Calculations on Ca$_2$Au$_3$Zn$_6$ (#189) with PET-OMat-S (machine-learned potential) yield a bulk modulus of 55 GPa.

Calculations on NiPtSi$_2$ (#31) with hybrid DFT (HSE06) yield a bulk modulus of 188 GPa.

Calculations on Mg$_2$CuAl (#194) with DFT-PBEsol yield a bulk modulus of 67 GPa.

With DFT-PBEsol, we obtain for niobium(V) oxide (#12) (remark: doubtful: a label or description may not fit the structure that was computed) a bulk modulus of 62 GPa.

Calculations on ScTi$_3$In$_3$ (#176) with DFT-PBEsol yield a bulk modulus of 93 GPa.

With DFT-PBEsol, we obtain for Mg$_2$BeCd$_3$Te$_6$ (#156) a bulk modulus of 41 GPa.

Calculations on PdAg$_5$Sn$_2$ (#156) with DFT-PBEsol yield a bulk modulus of 96 GPa.

With PET-MAD-S 1.6 (machine-learned potential), we obtain for Mg$_5$La$_2$Y (#139) a bulk modulus of 31 GPa.